Computed values

## cubic aluminum phosphide
PBEsol results
reciprocal of the direction-averaged inverse hole effective mass: 0.345 m_0

## cubic diamond (carbon), biaxial ε∥ = +0.8%, (001) plane
WC results
reciprocal of the direction-averaged inverse hole effective mass: 0.341 m_0
E_strained − E_unstrained: 2.539 meV per atom
average in-plane stress (tensile positive): 8.742 GPa
experimental value: unstrained C (diamond, Fd-3m): hole mass 0.75 m_e (Hall effective mass)

## zincblende zinc sulphide (F-43m, No. 216), under uniaxial strain of +3% in the [001] direction, other dimensions fixed
LDA results
reciprocal of the direction-averaged inverse hole effective mass: 0.355 m_0
E_strained − E_unstrained: 5.261 meV per atom
axial stress under uniaxial loading (tensile positive): 3.442 GPa
experimental value: unstrained ZnS (zincblende, F-43m): hole mass 0.59 m_e (300 K)

## perovskite potassium magnesium fluoride (Pm-3m, No. 221), at a pressure of 6 GPa
PBEsol results
remark: doubtful
reciprocal of the direction-averaged inverse hole effective mass: 2.289 m_0

## Na2HgS2 (I4/mmm)
PBEsol results
remark: doubtful
reciprocal of the direction-averaged inverse hole effective mass: 1.118 m_0

## B2NP (P3m1, No. 156), biaxial ε∥ = +0.75%, (0001) plane
LDA results
reciprocal of the direction-averaged inverse hole effective mass: 0.333 m_0

## TiSiC2 (P-4m2, No. 115)
r²SCAN results
reciprocal of the direction-averaged inverse hole effective mass: 0.738 m_0

## PbZnS2 (P-4m2, No. 115)
r²SCAN results
reciprocal of the direction-averaged inverse hole effective mass: 0.609 m_0

## Ca3NSb (Pm-3m), on the lattice of Ca3NBi
PBE results
reciprocal of the direction-averaged inverse hole effective mass: 0.171 m_0

## magnesium germanium nitride (P3m1, No. 156)
mBJ results
remark: doubtful
reciprocal of the direction-averaged inverse hole effective mass: 1.016 m_0

## HfSiC2 (R3m, No. 160), uniaxial strain ∥ [0001]: -1%
rSCAN results
remark: doubtful
reciprocal of the direction-averaged inverse hole effective mass: 1.388 m_0

## CaAlSiH (P3m1, No. 156)
GLLB-SC results
reciprocal of the direction-averaged inverse hole effective mass: 0.385 m_0

## sinoite (disilicon dinitride oxide)
mBJ results
reciprocal of the direction-averaged inverse hole effective mass: 2.801 m_0

## ordered Sc0.5In0.5N (P4/mmm, No. 123), at a pressure of 6 GPa
LDA results
remark: doubtful
reciprocal of the direction-averaged inverse hole effective mass: 0.490 m_0

## BaMg2As2 (P-3m1, No. 164), with the lattice vectors of BaMg2Sb2
PBE results
reciprocal of the direction-averaged inverse hole effective mass: 0.207 m_0

## GaBP2 (P3m1, No. 156), +3.6% biaxial strain in (0001), no Poisson relaxation
SCAN results
reciprocal of the direction-averaged inverse hole effective mass: 0.302 m_0
E_strained − E_unstrained: 32.34 meV per atom
average in-plane stress (tensile positive): 8.439 GPa